Simulation summary

| compound | symmetry | theory | shear modulus [GPa] | Young's modulus [GPa] |
|---|---|---|---|---|
| Ti5CO2N2 | R-3m | DFT (r2SCAN) | 138 | 348 |
| zirconium lead germanide Zr5Pb3Ge | P6_3/mcm | DFT (r2SCAN) | 70 | 172 |
| La8Hf15NbIr16 intermetallic | P-4m2 | DFT (r2SCAN) | 34 | 95 |
| yttrium zirconium nitride Y8ZrN6 | R-3 | r²SCAN+rVV10 | 57 | 145 |
| calcium tantalum carbide CaTa2C3 | P-3m1 | DFT (r2SCAN) | 156 | 376 |
| palladium gold boride Pd4AuB | C2/m | DFT (r2SCAN) | 41 | 112 |
| silver palladium tantalum oxide Ag16PdTa15O48 | R-3 | DFT (r2SCAN) | 73 | 194 |
| ScMgNi intermetallic | P-62m | DFT (r2SCAN) | 18 | 52 |
| Y3SiS2 | Immm | r²SCAN+rVV10 | 59 | 145 |
| Na3CuCl4 | Pmn21 | DFT (r2SCAN) | 3 | 9 |
| Fe2CoPdPt4 intermetallic | P4mm | DFT (r2SCAN) | 86 | 228 |
| rock-salt MgTe | - | r²SCAN+rVV10 | 35 | 86 |
| molybdenum platinum silicide MoPt3Si4 | Pnma | DFT (r2SCAN) | 97 | 250 |
| cadmium zinc sulfide CdZn2S3 | Cmc2_1 | r²SCAN+rVV10 | 27 | 72 |
| L12 Ag3Au | Pm-3m | DFT (r2SCAN) | 30 | 82 |
| bismuth indium tantalum oxide BiInTa2O8 | P-1 | DFT (r2SCAN) | 69 | 180 |